Computed values

We ran harmonic transition-state theory on r2SCAN+rVV10//rev-vdW-DF2 on the reaction RuCp2* → Ru(cyclo[CCHCHCHCH])(Cp)* + H* on Ru(0001) precovered with 3.8 NH per nm² (surface cell area 1.59 nm²) (remark: the same calculation in rev-vdW-DF2 missed its lab check on clean surfaces' barriers; any barrier to entering the layer is left out; may be too fast, as any rise to the separated fragments isn't counted) and found that its log₁₀ of the reaction probability per gas-surface collision at 300 °C, without blocking by the layer is 0.0.

We ran harmonic transition-state theory on optB88-vdW//rev-vdW-DF2 on the surface reaction Si2H6_ads → SiH3SiH2_ads + H_ads on Mo(110) with 8.9 × 10¹⁴ cm⁻² of preadsorbed Cl (surface cell area 1.12 nm²) (remark: the same calculation in rev-vdW-DF2 missed its lab check on clean surfaces' barriers; the layer rearranges into a higher form than its reference, and a lower one may exist; the barrier may be far too high, as the top wasn't joined to the reactant; getting through the layer probably has a higher barrier; no saddle, as the path falls straight to the products) and found that its log₁₀ of the reaction probability per gas-surface collision at 300 °C, without blocking by the layer is -8.9.

When the dissociation of adsorbed AlH2F into adsorbed AlHF and H on Rh(111) is calculated with harmonic transition-state theory on rev-vdW-DF2 (remark: this method missed its lab check on barriers), the log10 γ at 300 °C, γ = reaction probability per gas-surface collision is 0.0.